Relaxed structures from a DFT study of Mn on Au's site at the 1/2⟨110⟩ edge dislocation in Au (Fm-3m)

They can include metastable forms and reference structures, such as a clean host or a free molecule. Learned potentials proposed many of the starting structures, and made any amorphous part.

The defect in the perfect supercell (Au287Mn, net moment 4.3 μB), relaxed in PBEsol with the first 48 atoms held:
288
Lattice="23.0967 0 0 11.5484 21.2157 0 0 0 10.0012" pbc="T T T"
Au 5.774 7.072 0
Au 8.661 7.072 0
Au 11.548 7.072 0
Au 14.436 7.072 0
Au 10.105 2.357 0.833
Au 18.766 9.429 0.833
Au 21.653 9.429 0.833
Au 24.54 9.429 0.833
Au 21.653 16.501 0.833
Au 8.661 4.715 1.667
Au 11.548 4.715 1.667
Au 20.21 11.787 1.667
Au 23.097 11.787 1.667
Au 10.105 0 2.5
Au 7.218 7.072 2.5
Au 10.105 7.072 2.5
Au 12.992 7.072 2.5
Au 21.653 14.144 2.5
Au 17.323 9.429 3.334
Au 20.21 9.429 3.334
Au 23.097 9.429 3.334
Au 25.984 9.429 3.334
Au 10.105 4.715 4.167
Au 21.653 11.787 4.167
Au 5.774 7.072 5.001
Au 8.661 7.072 5.001
Au 11.548 7.072 5.001
Au 14.436 7.072 5.001
Au 10.105 2.357 5.834
Au 18.766 9.429 5.834
Au 21.653 9.429 5.834
Au 24.54 9.429 5.834
Au 21.653 16.501 5.834
Au 8.661 4.715 6.668
Au 11.548 4.715 6.668
Au 20.21 11.787 6.668
Au 23.097 11.787 6.668
Au 10.105 0 7.501
Au 7.218 7.072 7.501
Au 10.105 7.072 7.501
Au 12.992 7.072 7.501
Au 21.653 14.144 7.501
Au 17.323 9.429 8.334
Au 20.21 9.429 8.334
Au 23.097 9.429 8.334
Au 25.984 9.429 8.334
Au 10.105 4.715 9.168
Au 21.653 11.787 9.168
Au 8.661 0 0
Au 11.549 0 0
Au 14.438 -0.001 0
Au 17.324 7.07 0
Au 20.21 7.07 0
Au 23.096 7.07 0
Au 25.983 7.071 0
Au 17.322 14.145 0
Au 20.209 14.144 0
Au 23.097 14.144 0
Au 25.985 14.144 0
Au 14.428 21.211 -0.001
Au 28.879 21.211 0.001
Au 21.653 2.349 0.833
Au 1.441 2.353 0.834
Au 4.328 2.355 0.833
Au 7.217 2.357 0.833
Au 12.993 2.357 0.834
Au 15.881 2.355 0.833
Au 18.769 2.353 0.834
Au 7.218 9.431 0.833
Au 10.105 9.431 0.833
Au 12.992 9.431 0.833
Au 15.88 9.429 0.833
Au 27.427 9.429 0.833
Au 10.1 16.529 0.808
Au 12.996 16.497 0.833
Au 15.878 16.502 0.832
Au 18.765 16.502 0.833
Au 24.541 16.502 0.834
Au 27.428 16.502 0.833
Au 30.308 16.497 0.833
Au 11.525 18.858 1.634
Au 31.775 18.855 1.632
Au 2.888 4.715 1.668
Au 5.773 4.714 1.667
Au 14.436 4.714 1.667
Au 17.322 4.715 1.668
Au 20.21 4.711 1.667
Au 23.096 4.711 1.667
Au 8.663 11.79 1.665
Au 11.548 11.79 1.665
Au 14.435 11.787 1.666
Au 17.322 11.787 1.667
Au 25.984 11.787 1.667
Au 28.871 11.787 1.666
Au 14.428 18.858 1.658
Au 17.32 18.858 1.667
Au 20.209 18.858 1.667
Au 23.097 18.858 1.667
Au 25.986 18.858 1.668
Au 28.877 18.858 1.661
Au 4.328 -0.001 2.498
Au 7.217 0 2.5
Au 12.994 0 2.5
Au 15.882 -0.001 2.499
Au 21.653 0.002 2.509
Au 4.331 7.073 2.501
Au 15.878 7.073 2.501
Au 18.767 7.071 2.5
Au 21.653 7.072 2.499
Au 24.54 7.071 2.5
Au 10.105 14.148 2.497
Au 12.99 14.144 2.499
Au 15.877 14.145 2.5
Au 18.766 14.144 2.5
Au 24.541 14.145 2.5
Au 27.429 14.145 2.5
Au 30.316 14.144 2.5
Au 12.986 21.21 2.497
Au 30.321 21.209 2.498
Au 2.885 2.355 3.333
Au 5.773 2.356 3.333
Au 8.661 2.357 3.334
Au 11.549 2.357 3.333
Au 14.437 2.357 3.334
Au 17.325 2.355 3.333
Au 20.209 2.355 3.336
Au 23.096 2.355 3.335
Au 5.775 9.43 3.334
Au 8.662 9.43 3.333
Au 11.549 9.43 3.333
Au 14.435 9.43 3.334
Au 11.546 16.507 3.322
Au 14.433 16.504 3.335
Au 17.32 16.502 3.333
Au 20.209 16.501 3.334
Au 23.097 16.501 3.334
Au 25.986 16.502 3.334
Au 28.874 16.504 3.336
Au 31.76 16.506 3.323
Au 4.33 4.713 4.168
Au 7.218 4.714 4.167
Au 12.992 4.715 4.168
Au 15.88 4.713 4.167
Au 18.766 4.714 4.167
Au 21.653 4.715 4.167
Au 24.54 4.714 4.167
Au 7.219 11.787 4.167
Au 10.105 11.785 4.167
Au 12.992 11.787 4.166
Au 15.879 11.788 4.167
Au 18.766 11.787 4.167
Au 24.54 11.787 4.167
Au 27.428 11.788 4.167
Au 12.988 18.858 4.164
Au 15.874 18.858 4.166
Au 18.765 18.858 4.167
Au 21.653 18.858 4.167
Au 24.542 18.858 4.167
Au 27.432 18.858 4.168
Au 30.319 18.858 4.168
Au 33.201 18.858 4.165
Au 5.772 -0.001 5
Au 8.661 0 5
Au 11.549 0 5
Au 14.437 0 5.001
Au 17.323 7.071 5.001
Au 20.21 7.071 5.001
Au 23.097 7.071 5.002
Au 25.983 7.071 5.001
Au 8.662 14.146 4.998
Au 11.549 14.145 4.998
Au 14.433 14.146 5.001
Au 17.321 14.145 5
Au 20.209 14.144 5.001
Au 23.097 14.144 5.001
Au 25.985 14.145 5.001
Au 28.873 14.146 5.001
Au 11.547 21.21 5.007
Au 14.433 21.213 4.997
Au 28.873 21.213 4.999
Au 31.76 21.209 5.009
Au 1.442 2.357 5.834
Au 4.329 2.356 5.834
Au 7.217 2.357 5.834
Au 12.992 2.357 5.834
Au 15.88 2.356 5.834
Au 18.768 2.356 5.834
Au 21.653 2.353 5.836
Au 7.219 9.43 5.834
Au 10.105 9.429 5.835
Au 12.992 9.43 5.834
Au 15.88 9.428 5.833
Au 27.427 9.428 5.833
Au 10.105 16.499 5.821
Au 12.984 16.507 5.835
Au 15.875 16.502 5.835
Au 18.764 16.502 5.834
Au 24.541 16.502 5.834
Au 27.43 16.502 5.835
Au 30.32 16.506 5.835
Au 2.887 4.714 6.668
Au 5.774 4.714 6.668
Au 14.436 4.714 6.668
Au 17.323 4.714 6.668
Au 20.21 4.711 6.668
Au 23.096 4.711 6.669
Au 8.662 11.79 6.667
Au 11.548 11.79 6.667
Au 14.437 11.786 6.666
Au 17.322 11.788 6.667
Au 25.985 11.788 6.667
Au 28.87 11.785 6.666
Au 11.529 18.86 6.696
Au 14.428 18.858 6.672
Au 17.319 18.858 6.666
Au 20.209 18.858 6.668
Au 23.097 18.858 6.667
Au 25.986 18.858 6.667
Au 28.877 18.859 6.674
Au 31.779 18.86 6.696
Au 1.448 0.004 7.499
Au 4.329 -0.002 7.501
Au 7.217 0 7.5
Au 12.993 0 7.501
Au 15.88 -0.001 7.502
Au 18.761 0.004 7.499
Au 4.331 7.072 7.501
Au 15.879 7.072 7.501
Au 18.767 7.07 7.501
Au 21.653 7.07 7.501
Au 24.54 7.07 7.501
Au 12.989 14.149 7.5
Au 15.877 14.146 7.501
Au 18.765 14.145 7.501
Au 24.541 14.145 7.501
Au 27.43 14.146 7.501
Au 30.317 14.148 7.499
Au 10.105 14.153 7.501
Au 33.201 21.188 7.524
Au 20.212 2.348 8.337
Au 23.093 2.349 8.336
Au 2.886 2.357 8.336
Au 5.774 2.357 8.334
Au 8.661 2.357 8.334
Au 11.549 2.357 8.334
Au 14.436 2.357 8.334
Au 17.323 2.357 8.336
Au 5.775 9.43 8.334
Au 8.662 9.431 8.334
Au 11.548 9.431 8.334
Au 14.435 9.431 8.334
Au 11.527 16.534 8.341
Au 14.427 16.506 8.332
Au 17.319 16.503 8.334
Au 20.209 16.501 8.334
Au 23.097 16.501 8.334
Au 25.986 16.502 8.335
Au 28.878 16.505 8.333
Au 31.776 16.532 8.339
Au 4.33 4.714 9.168
Au 7.217 4.714 9.168
Au 12.992 4.714 9.168
Au 15.879 4.714 9.169
Au 18.767 4.711 9.169
Au 21.653 4.711 9.168
Au 24.539 4.711 9.169
Au 7.219 11.79 9.167
Au 10.105 11.79 9.167
Au 12.991 11.79 9.167
Au 15.879 11.787 9.167
Au 18.766 11.787 9.168
Au 24.541 11.787 9.168
Au 27.428 11.787 9.168
Au 12.95 18.858 9.169
Au 15.876 18.858 9.167
Au 18.767 18.858 9.167
Au 21.653 18.858 9.168
Au 24.54 18.858 9.168
Au 27.429 18.859 9.168
Au 30.35 18.858 9.163
Mn 33.2 18.856 9.167
Au 5.771 -0.001 10
Au 14.435 14.144 9.998
Au 28.872 14.144 9.999
Au 8.664 14.152 9.998
Au 11.546 14.153 9.997
Au 31.776 21.183 9.995
Au 34.626 21.188 9.993
